First-principles data

We ran DLPNO-CCSD(T)/CBS//B3LYP-D4 plus ωB97M-V/SMD solvation on the aqueous oxidation of the Ge-H bond of GeH2(SiH3)-H (a cluster model of SiGe) by H2O2 (3 further explicit waters, etchant at 1 mol/L, one-step oxidation) (remark: this method missed its lab check) and found that its Gibbs free energy of the reactant complex relative to the separated reactants at 25 °C is 30.8 kJ mol⁻¹, its ΔG(separated reactants → TS) at 25 °C with Ge–O/H–O forming, Ge–H/O–O breaking and 4 H transferring is 139.7 kJ mol⁻¹ and its relative Gibbs energy of the post-reaction complex (25 °C, separated reactants as zero) is -339.9 kJ mol⁻¹.